Computed values

| Compound | Case | Theory | Remark | ΔE_onset (O K-edge XAS, relative to the same atom without the defect) [eV] | Centre-of-gravity shift of the O K-edge absorption spectrum with respect to the same atom in the defect-free cell [eV] |
|---|---|---|---|---|---|
| a-InGaZnO4 (low density, 5.24 g/cc) | O atom (of a hydroxyl; neighbours In at 2.02 Å (which has 4 O), In at 2.12 Å (5 O); H at 0.996 Å; 1.0 Å from the defect) at interstitial H (charge +1; as a hydroxyl; nearest metals Zn at 2.4 Å, In at 2.5 Å, In at 2.7 Å, In at 2.7 Å and Zn at 3.6 Å) | r2SCAN with half a core hole | such values missed their lab check; a learned potential made the glass | 1.91 | 1.47 |